Boltzmann equation in r2SCAN+rVV10 gives ThCu2Ba2S5 [C2/m, #12] an off-diagonal share of the phonon thermal conductivity at 300 K (r2SCAN including dispersion interactions) of 5.69 %, an anisotropy factor κ_lat(max)/κ_lat(min) at T = 300 K from the BTE with the r2SCAN meta-GGA of 1.66, a r2SCAN BTE phonon thermal conductivity κph in the direction of poorest heat conduction at 300 K of 1.81 W/(m·K), a mean relative phonon linewidth at 300 K (dispersion-corrected r2SCAN) of 3.2 % and an average κL at 300 K (BTE, r2SCAN) of 2.32 W/(m·K). Boltzmann equation in r2SCAN+rVV10 gives LaZn3As3 [Pnma] an off-diagonal share of the phonon thermal conductivity at 300 K (r2SCAN including dispersion interactions) of 11.68 %, an anisotropy factor κ_lat(max)/κ_lat(min) at T = 300 K from the BTE with the r2SCAN meta-GGA of 2.26, a r2SCAN BTE phonon thermal conductivity κph in the direction of poorest heat conduction at 300 K of 1.41 W/(m·K), a mean relative phonon linewidth at 300 K (dispersion-corrected r2SCAN) of 2.5 % and an average κL at 300 K (BTE, r2SCAN) of 2.11 W/(m·K). Boltzmann equation in r2SCAN+rVV10 gives Ag2ZnIn2S5 [Cm] an off-diagonal share of the phonon thermal conductivity at 300 K (r2SCAN including dispersion interactions) of 10.5 %, an anisotropy factor κ_lat(max)/κ_lat(min) at T = 300 K from the BTE with the r2SCAN meta-GGA of 2.10, a r2SCAN BTE phonon thermal conductivity κph in the direction of poorest heat conduction at 300 K of 0.80 W/(m·K), a mean relative phonon linewidth at 300 K (dispersion-corrected r2SCAN) of 3.1 % and an average κL at 300 K (BTE, r2SCAN) of 1.15 W/(m·K). Boltzmann equation in r2SCAN+rVV10 predicts that GaHg2CuTe4 [I-42m, #121] has an off-diagonal share of the phonon thermal conductivity at 300 K (r2SCAN including dispersion interactions) of 6.18 % and a mean relative phonon linewidth at 300 K (dispersion-corrected r2SCAN) of 4.0 %. Boltzmann equation in r2SCAN+rVV10 gives Ge3Te4 [R-3m] an off-diagonal share of the phonon thermal conductivity at 300 K (r2SCAN including dispersion interactions) of 8.85 % and a mean relative phonon linewidth at 300 K (dispersion-corrected r2SCAN) of 2.6 %. Boltzmann equation in r2SCAN+rVV10 predicts that CdHgTeSe [R3m, #160] has an off-diagonal share of the phonon thermal conductivity at 300 K (r2SCAN including dispersion interactions) of 8.32 % and a mean relative phonon linewidth at 300 K (dispersion-corrected r2SCAN) of 7.7 %. Boltzmann equation in r2SCAN+rVV10 predicts that InGe2Sb [I-42d, #122] has an off-diagonal share of the phonon thermal conductivity at 300 K (r2SCAN including dispersion interactions) of 0.92 % and a mean relative phonon linewidth at 300 K (dispersion-corrected r2SCAN) of 0.5 %. Boltzmann equation in r2SCAN+rVV10 predicts that ordered Hg0.25Cd0.75Te [P-43m, #215] has an off-diagonal share of the phonon thermal conductivity at 300 K (r2SCAN including dispersion interactions) of 7.43 %, an anisotropy factor κ_lat(max)/κ_lat(min) at T = 300 K from the BTE with the r2SCAN meta-GGA of 1.00, a r2SCAN BTE phonon thermal conductivity κph in the direction of poorest heat conduction at 300 K of 1.31 W/(m·K), a mean relative phonon linewidth at 300 K (dispersion-corrected r2SCAN) of 4.0 % and an average κL at 300 K (BTE, r2SCAN) of 1.31 W/(m·K).